CdZn3O4 [Cm], +2% biaxial strain in the (100) plane by GGA-PBEsol -> longest Cd bond length in the first coordination shell 2.215 angstrom, εzz (z normal to the (100) plane) -2.287 %